- intermetallic Sr2AgHgBi2 (space group P3m1), +0.75% isotropic strain within the (0001) plane: DFT-r2SCAN lattice constant a 4.954 Å, unit-cell edge length c 18.05 Å, D_calc 7.805 g/cm^3, average nearest-neighbor distance 3.113 Å, shortest Ag–neighbor distance in the first coordination shell 2.863 Å, d_max from Ag to its first coordination shell 2.866 Å